DFT results

Formula & Case & Method & Remark & Thermochemical onset at 0 K [eV] \\
\hline
gas-phase DI channel e⁻ + GeFCl2 → 2e⁻ + GeFCl⁺ + Cl & - & ωB97M-V//ωB97X-D3(BJ) & not checked against measurements & 12.47 \\
gas-phase dissociative electron attachment e⁻ + Hthd → thd⁻ + H & parent molecule: 2,2,6,6-tetramethyl-3,5-heptanedione (enol), thd: the neutral radical of the 2,2,6,6-tetramethyl-3,5-heptanedionato ligand & B2GP-PLYP-D3(BJ)//ωB97X-D3(BJ) & not checked against measurements & 1.27 \\
gas-phase dissociative electron attachment e⁻ + C3H8 → nPr + H⁻ & parent molecule: propane & r²SCAN-D4//ωB97X-D3(BJ) & not checked against measurements & 3.38 \\
gas-phase dissociative electron attachment e⁻ + InF3(SMe2) → InF2(SMe2) + F⁻ & - & PBE0-D3(BJ)//ωB97X-D3(BJ) & not checked against measurements & 1.33 \\
dissociative electron capture by gaseous TaFCl to give TaCl⁻ and atomic fluorine & - & CCSD(T)//ωB97X-D3(BJ) & not checked against measurements; includes a large, rough spin-orbit shift; a ground state's spin is unsure & 5.42 \\
gas-phase dissociative ionization e⁻ + InMe(OH) → In(OH) + CH3⁺ + 2 e⁻ & - & ωB97M-V//ωB97X-D3(BJ) & not checked against measurements & 10.40 \\
TaS(g) + e⁻ → Ta⁻(g) + S(g) & - & r²SCAN-D4//ωB97X-D3(BJ) & not checked against measurements; includes a large, rough spin-orbit shift; a ground state's spin is unsure; an atom's spin-orbit lowering may be too small & 5.34 \\
gas-phase ion-pair formation e⁻ + Ta(O)H(OiPr)2 → Ta(O)H(OiPr)⁻ + OiPr⁺ (rearranged) + e⁻ & - & ωB97M-V//ωB97X-D3(BJ) & not checked against measurements & 9.95 \\
the gas-phase dissociative electron attachment e⁻ + ReO3Br → ReO2Br + O⁻ & - & PBE0-D3(BJ)//ωB97X-D3(BJ) & not checked against measurements & 4.60 \\
the gas-phase ion-pair formation e⁻ + LuMe3 → LuMe2⁺ + CH3⁻ + e⁻ & - & r²SCAN-D4//ωB97X-D3(BJ) & not checked against measurements & 8.72 \\
the gas-phase dissociative ionization e⁻ + InCl2(OMe) → InCl2 + OCH3⁺ (rearranged) + 2 e⁻ & - & PBE0-D3(BJ)//ωB97X-D3(BJ) & not checked against measurements & 10.01 \\
gas-phase dissociative ionization e⁻ + AlH2(NMe3) → AlH2⁺ + NMe3 + 2 e⁻ & - & r²SCAN-D4//ωB97X-D3(BJ) & not checked against measurements & 8.51 \\
the gas-phase dissociative ionization e⁻ + TiFCl → TiCl + F⁺ + 2 e⁻ & - & CCSD(T)//ωB97X-D3(BJ) & not checked against measurements & 23.88 \\
gas-phase ion-pair formation e⁻ + GaMe2Br → GaMeBr⁺ + CH3⁻ + e⁻ & - & PBE0-D3(BJ)//ωB97X-D3(BJ) & not checked against measurements & 10.02 \\
gas-phase dissociative electron attachment e⁻ + SiCl3(NEt2) → SiCl2(NEt2)⁻ + Cl & - & ωB97M-V//ωB97X-D3(BJ) & not checked against measurements & 2.44 \\
gas-phase dissociative electron attachment e⁻ + GeMe(OH)2 → Ge(OH)2 + CH3⁻ & - & B2GP-PLYP-D3(BJ)//ωB97X-D3(BJ) & not checked against measurements & 1.01 \\
dissociative electron capture by gaseous Ir(SiH3)(CO)3 to form the Ir(SiH3)(CO)2⁻ anion and neutral CO & - & B2GP-PLYP-D3(BJ)//ωB97X-D3(BJ) & not checked against measurements & -0.10 \\
gas-phase dissociative ionization e⁻ + AlMe3(OH2) → AlMe2(OH2) + CH3⁺ + 2 e⁻ & - & CCSD(T)//ωB97X-D3(BJ) & not checked against measurements & 13.48 \\
the gas-phase dissociative electron attachment e⁻ + MgEtCl → MgEt + Cl⁻ & - & r²SCAN-D4//ωB97X-D3(BJ) & not checked against measurements & 1.23 \\
gas-phase dissociative ionization e⁻ + ZrF4(OMe2) → ZrF4⁺ + Me2O + 2 e⁻ & - & PBE0-D3(BJ)//ωB97X-D3(BJ) & not checked against measurements & 14.43 \\
gas-phase ion-pair formation e⁻ + RuEt(CO) → RuEt⁻ + CO⁺ + e⁻ & - & PBE0-D3(BJ)//ωB97X-D3(BJ) & not checked against measurements & 15.82 \\
gas-phase dissociative ionization e⁻ + GeMe2Cl2 → GeMe2Cl⁺ + Cl + 2 e⁻ & - & PBE0-D3(BJ)//ωB97X-D3(BJ) & not checked against measurements & 11.15 \\
gas-phase ion-pair dissociation e⁻ + TeHI → TeH⁺ + I⁻ + e⁻ & - & r²SCAN-D4//ωB97X-D3(BJ) & not checked against measurements & 7.63 \\
electron-impact dissociative attachment of WOBr gas forming WBr and O⁻ & - & r²SCAN-D4//ωB97X-D3(BJ) & not checked against measurements & 6.15 \\
gas-phase ion-pair formation e⁻ + SnMe3(SMe) → SnMe2(SMe)⁺ + CH3⁻ + e⁻ & - & PBE0-D3(BJ)//ωB97X-D3(BJ) & not checked against measurements & 9.15 \\
gas-phase ion-pair dissociation e⁻ + CClBr2I → CBr2I⁺ + Cl⁻ + e⁻ & - & PBE0-D3(BJ)//ωB97X-D3(BJ) & not checked against measurements & 6.95 \\
gas-phase ion-pair formation e⁻ + ZnEt(OiPr) → ZnEt⁻ + OiPr⁺ (rearranged) + e⁻ & - & r²SCAN-D4//ωB97X-D3(BJ) & not checked against measurements & 8.59 \\
gas-phase ion-pair formation e⁻ + TiEtCl → TiEt⁺ (rearranged) + Cl⁻ + e⁻ & - & r²SCAN-D4//ωB97X-D3(BJ) & not checked against measurements & 7.59 \\
electron-impact dissociative attachment of AlCl2(NiPr2) gas forming AlCl(NiPr2) and Cl⁻ & - & B2GP-PLYP-D3(BJ)//ωB97X-D3(BJ) & not checked against measurements & 1.54 \\
the gas-phase ion-pair formation e⁻ + TiCl2(OH) → TiCl(OH)⁺ + Cl⁻ + e⁻ & - & B2GP-PLYP-D3(BJ)//ωB97X-D3(BJ) & not checked against measurements & 8.60 \\
dissociative electron capture by gaseous As(NCO)3 to form the As(NCO)2⁻ anion and neutral NCO & - & ωB97M-V//ωB97X-D3(BJ) & not checked against measurements & 1.32 \\
gas-phase ion-pair dissociation e⁻ + ReF4 → ReF3⁺ + F⁻ + e⁻ & - & CCSD(T)//ωB97X-D3(BJ) & not checked against measurements & 10.22 \\